According to r2SCAN, the Si_Hf-Si_Hf complex in monoclinic hafnium(IV) oxide in No. 14 (net spin 0 μB at charge -2 and 1 μB at charge -3, in a metastable form at charge -2) (remark: a lower electronic state was found; one charge is never the lowest (negative U); the pair isn't bound at some charges; one charge would lose its carrier to a band; the host also self-traps holes; such energies were too low in their lab check) has a vertical emission energy for recombination of a valence band hole with the defect in charge state -3 of 2.81 eV.
According to r2SCAN, vanadium (V, which isn't a vacancy) on Zr's site in monoclinic ZrO2 in P21/c (net spin 1 μB at charge +2 and 0 μB at charge +1) (remark: the same atoms are lower as another defect; one charge would lose its carrier to a band; such energies were too low in their lab check) has a vertical emission energy for recombination of a conduction band electron with the defect in charge state +2 of 3.31 eV.